monoclinic HfO₂ (space group No. 14), aluminum–nitrogen defect pair (Al_Hf–N_O), charge -1, spin 1/2, on the O site with 3 Hf at a mean 2.08 Å, about C1 symmetry, nucleus: Hf with 6 O at 2.04 to 2.27 Å and 1 N at 2.20 Å, 2.2 Å from the atom with the most spin / DD-PBE0 on HSE06 geometries (remark: this charge is never the stable one; the isotropic part lacks core polarization) / isotropic ¹⁷⁷Hf hyperfine coupling a -23.6 MHz / axial ¹⁷⁷Hf hyperfine coupling b (A∥ = a + 2b) -0.72 MHz